DFT results

rev-vdW-DF2 gives a two-dimensional crystal of rhombohedral chromium trichloride in R$\bar{3}$ (2 layers) an electron affinity of 5.04 eV.

GGA-PBE gives a sheet of GaS an electron affinity of 3.95 eV.

r2SCAN+rVV10 predicts that a two-dimensional crystal of Mo$_3$Se$_4$S$_2$ has an electron affinity of 4.11 eV.

GGA-PBE gives the (11-20) surface of Al2CO in P-6m2 (5.1 Å film) an electron affinity of 2.96 eV.

HSE06 hybrid DFT predicts that a 2D slab of monoclinic Ge4SSeTe2 in P21/m (2-layer slab) has an electron affinity of 3.64 eV.

PBE+D3(BJ) gives the SnGeO$_4$ (001) surface in P$\bar{4}$2$_1$m (18.3 Å film) an electron affinity of 5.64 eV.

LAK gives the (110) surface of LiH in Fm-3m (18.3 Å film) an electron affinity of 0.89 eV.

GGA-PBE gives the (001) surface of Ir2SbAsS2 in P21 (11.8 Å film) an electron affinity of 4.51 eV.